Computed values

Calculations on Fe7Zn (Fm-3m) with DFT-r2SCAN yield a plasma frequency of 5.10 eV, a rms Fermi velocity of 4.78 ×10⁵ m/s, a resistivity times mean free path of 12.3 ×10⁻¹⁶ Ω m² and a spin polarisation of current of 59 %. Calculations on tetragonal Y₂Rh₃GaSi₄ (P-4m2) with DFT-r2SCAN yield a plasma frequency of 4.56 eV, a rms Fermi velocity of 5.78 ×10⁵ m/s, a resistivity times mean free path of 14.4 ×10⁻¹⁶ Ω m², a lowest plasma frequency of 2.66 eV, a highest plasma frequency of 5.25 eV and a resistivity times mean free path along best axis of 11.1 ×10⁻¹⁶ Ω m². Calculations on orthorhombic SmFeC₂ (Amm2) with DFT-r2SCAN yield a plasma frequency of 0.26 eV, a rms Fermi velocity of 1.50 ×10⁵ m/s, a lowest plasma frequency of 0.17 eV, a highest plasma frequency of 0.31 eV and a resistivity times mean free path along best axis of 937 ×10⁻¹⁶ Ω m². With r2SCAN+rVV10, we obtain for orthorhombic NbNi₂TeSe (Pnma) a plasma frequency of 2.64 eV, a rms Fermi velocity of 2.90 ×10⁵ m/s, a resistivity times mean free path of 21.9 ×10⁻¹⁶ Ω m², a lowest plasma frequency of 0.62 eV, a highest plasma frequency of 3.29 eV and a resistivity times mean free path along best axis of 14.7 ×10⁻¹⁶ Ω m². Calculations on tetragonal TiNbNiAu (P4mm) with DFT-r2SCAN yield a plasma frequency of 4.35 eV, a rms Fermi velocity of 4.74 ×10⁵ m/s, a resistivity times mean free path of 12.5 ×10⁻¹⁶ Ω m², a lowest plasma frequency of 3.50 eV, a highest plasma frequency of 4.71 eV and a resistivity times mean free path along best axis of 10.6 ×10⁻¹⁶ Ω m². Calculations on monoclinic Ag₅SbS₆ (C2/m) with DFT-r2SCAN yield a plasma frequency of 2.13 eV, a rms Fermi velocity of 2.69 ×10⁵ m/s, a resistivity times mean free path of 31.4 ×10⁻¹⁶ Ω m², a lowest plasma frequency of 1.87 eV, a highest plasma frequency of 2.42 eV and a resistivity times mean free path along best axis of 25.9 ×10⁻¹⁶ Ω m². Calculations on VW7 (R-3m) with DFT-r2SCAN yield a plasma frequency of 6.42 eV, a rms Fermi velocity of 8.31 ×10⁵ m/s, a resistivity times mean free path of 10.9 ×10⁻¹⁶ Ω m², a lowest plasma frequency of 6.39 eV, a highest plasma frequency of 6.48 eV and a resistivity times mean free path along best axis of 10.7 ×10⁻¹⁶ Ω m². With DFT-r2SCAN, we obtain for tetragonal Nb₂CuGa (P4/mmm) a plasma frequency of 5.47 eV, a rms Fermi velocity of 6.28 ×10⁵ m/s, a resistivity times mean free path of 10.9 ×10⁻¹⁶ Ω m², a lowest plasma frequency of 3.58 eV, a highest plasma frequency of 6.20 eV and a resistivity times mean free path along best axis of 8.88 ×10⁻¹⁶ Ω m². Calculations on cubic NbCrMnGa (F-43m) with DFT-r2SCAN yield a plasma frequency of 0.46 eV, a rms Fermi velocity of 2.83 ×10⁵ m/s, a resistivity times mean free path of 756 ×10⁻¹⁶ Ω m² and a spin polarisation of current of -96 %. Calculations on tetragonal Ni₂VGa (I4/mmm) with DFT-r2SCAN yield a plasma frequency of 3.05 eV, a rms Fermi velocity of 2.85 ×10⁵ m/s, a resistivity times mean free path of 15.6 ×10⁻¹⁶ Ω m², a lowest plasma frequency of 2.42 eV, a highest plasma frequency of 3.31 eV and a resistivity times mean free path along best axis of 13.6 ×10⁻¹⁶ Ω m². With DFT-r2SCAN, we obtain for cubic BaAg₇F₁₂ (Im-3) a plasma frequency of 1.40 eV, a rms Fermi velocity of 1.55 ×10⁵ m/s, a resistivity times mean free path of 42.4 ×10⁻¹⁶ Ω m² and a spin polarisation of current of -100 %. With DFT-r2SCAN, we obtain for orthorhombic LaFe₆Ga₆ (Immm) a plasma frequency of 3.11 eV, a rms Fermi velocity of 2.91 ×10⁵ m/s, a resistivity times mean free path of 17.8 ×10⁻¹⁶ Ω m², a lowest plasma frequency of 2.74 eV, a highest plasma frequency of 3.53 eV and a resistivity times mean free path along best axis of 16.7 ×10⁻¹⁶ Ω m². With DFT-r2SCAN, we obtain for V6MoRh5 (P2/m) a plasma frequency of 2.06 eV, a rms Fermi velocity of 1.78 ×10⁵ m/s, a resistivity times mean free path of 23.6 ×10⁻¹⁶ Ω m², a lowest plasma frequency of 1.74 eV, a highest plasma frequency of 2.28 eV and a resistivity times mean free path along best axis of 19.7 ×10⁻¹⁶ Ω m². With DFT-r2SCAN, we obtain for tetragonal Ba₃Ca₁₂Mg (P4/mmm) a plasma frequency of 1.85 eV, a rms Fermi velocity of 2.39 ×10⁵ m/s, a resistivity times mean free path of 37.9 ×10⁻¹⁶ Ω m², a lowest plasma frequency of 1.62 eV, a highest plasma frequency of 1.95 eV and a resistivity times mean free path along best axis of 35.0 ×10⁻¹⁶ Ω m². Calculations on tetragonal Sc₁₂PdIn₃ (P4/mmm) with DFT-r2SCAN yield a plasma frequency of 1.88 eV, a rms Fermi velocity of 1.95 ×10⁵ m/s, a resistivity times mean free path of 30.4 ×10⁻¹⁶ Ω m², a lowest plasma frequency of 1.75 eV, a highest plasma frequency of 2.11 eV and a resistivity times mean free path along best axis of 26.8 ×10⁻¹⁶ Ω m². With r2SCAN+rVV10, we obtain for Bi3Se2S2 (C2/m) a plasma frequency of 3.04 eV, a rms Fermi velocity of 5.22 ×10⁵ m/s, a resistivity times mean free path of 30.6 ×10⁻¹⁶ Ω m², a lowest plasma frequency of 1.47 eV, a highest plasma frequency of 4.46 eV and a resistivity times mean free path along best axis of 15.9 ×10⁻¹⁶ Ω m². Calculations on orthorhombic Sc₂Pd₅Sn (Pbam) with DFT-r2SCAN yield a plasma frequency of 2.98 eV, a rms Fermi velocity of 3.06 ×10⁵ m/s, a resistivity times mean free path of 18.2 ×10⁻¹⁶ Ω m², a lowest plasma frequency of 2.61 eV, a highest plasma frequency of 3.41 eV and a resistivity times mean free path along best axis of 14.4 ×10⁻¹⁶ Ω m². With DFT-r2SCAN, we obtain for monoclinic Li₅ThO₅ (C2/m) a plasma frequency of 1.49 eV, a rms Fermi velocity of 2.08 ×10⁵ m/s, a resistivity times mean free path of 59.3 ×10⁻¹⁶ Ω m², a lowest plasma frequency of 0.60 eV, a highest plasma frequency of 2.33 eV and a resistivity times mean free path along best axis of 32.2 ×10⁻¹⁶ Ω m². With DFT-r2SCAN, we obtain for orthorhombic Sr₆MgZn₂ (Immm) a plasma frequency of 1.86 eV, a rms Fermi velocity of 2.60 ×10⁵ m/s, a resistivity times mean free path of 40.5 ×10⁻¹⁶ Ω m², a lowest plasma frequency of 1.60 eV, a highest plasma frequency of 2.11 eV and a resistivity times mean free path along best axis of 32.9 ×10⁻¹⁶ Ω m². With DFT-r2SCAN, we obtain for cubic PtBiAs (P2₁3) a plasma frequency of 2.10 eV, a rms Fermi velocity of 5.79 ×10⁵ m/s and a resistivity times mean free path of 69.7 ×10⁻¹⁶ Ω m². Calculations on cubic Sr₄Ti₃TaO₁₂ (Im-3m) with r2SCAN+U yield a plasma frequency of 2.38 eV, a rms Fermi velocity of 4.18 ×10⁵ m/s, a resistivity times mean free path of 37.8 ×10⁻¹⁶ Ω m² and a spin polarisation of current of 92 %. With r2SCAN+rVV10, we obtain for AgInSe2 (P3m1) a plasma frequency of 1.13 eV, a rms Fermi velocity of 2.61 ×10⁵ m/s, a resistivity times mean free path of 115 ×10⁻¹⁶ Ω m², a lowest plasma frequency of 0.80 eV, a highest plasma frequency of 1.26 eV and a resistivity times mean free path along best axis of 91.6 ×10⁻¹⁶ Ω m². Calculations on tetragonal LaNiRhGaSn (P4/nmm) with DFT-r2SCAN yield a plasma frequency of 3.80 eV, a rms Fermi velocity of 4.01 ×10⁵ m/s, a resistivity times mean free path of 14.5 ×10⁻¹⁶ Ω m², a lowest plasma frequency of 3.42 eV, a highest plasma frequency of 3.97 eV and a resistivity times mean free path along best axis of 12.8 ×10⁻¹⁶ Ω m². Calculations on NbAlB4 (Immm) with DFT-r2SCAN yield a plasma frequency of 5.07 eV, a rms Fermi velocity of 7.14 ×10⁵ m/s, a resistivity times mean free path of 14.8 ×10⁻¹⁶ Ω m², a lowest plasma frequency of 4.78 eV, a highest plasma frequency of 5.35 eV and a resistivity times mean free path along best axis of 13.5 ×10⁻¹⁶ Ω m². Calculations on hexagonal PtCu (P-6m2) with DFT-r2SCAN yield a plasma frequency of 7.24 eV, a rms Fermi velocity of 8.44 ×10⁵ m/s, a resistivity times mean free path of 8.07 ×10⁻¹⁶ Ω m², a lowest plasma frequency of 5.11 eV, a highest plasma frequency of 8.10 eV and a resistivity times mean free path along best axis of 6.67 ×10⁻¹⁶ Ω m². With DFT-r2SCAN, we obtain for TiVW14 (Cmmm) a plasma frequency of 5.85 eV, a rms Fermi velocity of 7.49 ×10⁵ m/s, a resistivity times mean free path of 12.0 ×10⁻¹⁶ Ω m², a lowest plasma frequency of 5.76 eV, a highest plasma frequency of 5.90 eV and a resistivity times mean free path along best axis of 11.7 ×10⁻¹⁶ Ω m². With r2SCAN+rVV10, we obtain for monoclinic MgGaTe₃ (P2₁/m) a plasma frequency of 3.91 eV, a rms Fermi velocity of 10.5 ×10⁵ m/s, a resistivity times mean free path of 38.3 ×10⁻¹⁶ Ω m², a lowest plasma frequency of 0.37 eV, a highest plasma frequency of 6.47 eV and a resistivity times mean free path along best axis of 15.8 ×10⁻¹⁶ Ω m². With DFT-r2SCAN, we obtain for orthorhombic SrCaSn₃ (Cmcm) a plasma frequency of 3.04 eV, a rms Fermi velocity of 6.51 ×10⁵ m/s, a resistivity times mean free path of 36.1 ×10⁻¹⁶ Ω m², a lowest plasma frequency of 1.88 eV, a highest plasma frequency of 3.48 eV and a resistivity times mean free path along best axis of 27.1 ×10⁻¹⁶ Ω m². Calculations on rhombohedral Sr₂Pd₆SiB (R-3m) with DFT-r2SCAN yield a plasma frequency of 3.33 eV, a rms Fermi velocity of 4.54 ×10⁵ m/s, a resistivity times mean free path of 22.4 ×10⁻¹⁶ Ω m², a lowest plasma frequency of 3.16 eV, a highest plasma frequency of 3.65 eV and a resistivity times mean free path along best axis of 19.8 ×10⁻¹⁶ Ω m². Calculations on TaRhPt2 (I4/mmm) with DFT-r2SCAN yield a plasma frequency of 3.52 eV, a rms Fermi velocity of 3.70 ×10⁵ m/s, a resistivity times mean free path of 16.5 ×10⁻¹⁶ Ω m², a lowest plasma frequency of 3.32 eV, a highest plasma frequency of 3.88 eV and a resistivity times mean free path along best axis of 13.9 ×10⁻¹⁶ Ω m². Calculations on orthorhombic Pr₃Au₆Sn₅ (Pmmn) with DFT-r2SCAN yield a plasma frequency of 3.31 eV, a rms Fermi velocity of 5.21 ×10⁵ m/s, a resistivity times mean free path of 25.0 ×10⁻¹⁶ Ω m², a lowest plasma frequency of 2.37 eV, a highest plasma frequency of 4.29 eV and a resistivity times mean free path along best axis of 16.0 ×10⁻¹⁶ Ω m². With DFT-r2SCAN, we obtain for orthorhombic Hf₃PdPt₂In₂Al (Amm2) a plasma frequency of 3.04 eV, a rms Fermi velocity of 5.43 ×10⁵ m/s, a resistivity times mean free path of 29.1 ×10⁻¹⁶ Ω m², a lowest plasma frequency of 0.85 eV, a highest plasma frequency of 5.11 eV and a resistivity times mean free path along best axis of 10.3 ×10⁻¹⁶ Ω m².